Simulation summary

* InGaZnO4 with an amorphous structure, Ga atom (bonded to 4 O; 3.35 Å from the defect) at an O vacancy holding two H (charge 0; as two H on metals; the missing O was bonded to 3 In and 1 Zn; nearest metals In at 1.8 Å, Zn at 2.0 Å, In at 2.2 Å, In at 2.6 Å and Ga at 3.5 Å): DFT (r2SCAN) (remark: such values missed their lab check; a learned potential made the glass; includes a lasting rearrangement of the glass; the sign means little, as η is near 1) ⁷¹Ga NMR quadrupolar coupling parameter C_Q -9.8 MHz, asymmetry η_Q of the quadrupole coupling tensor 0.91